Computed values

Q: What does r2SCAN+rVV10 give for the reaction W-O + H2S → W-SH + H-O of one molecule with one W-O bond in amorphous WO3 (mean over 3 typical bonds) (remark: barely checked against measurements; a learned potential made the glass; its cells are open ones, with large voids; probably about 0.2 eV too low, to judge by coupled cluster on molecules; the search is unsure in glasses with a metal; at some sites the attacked bond doesn't fully break; at some sites a higher saddle may lie on the way)?
A: The E(TS) − E(free molecule) − E(empty glass) is 0.57 eV.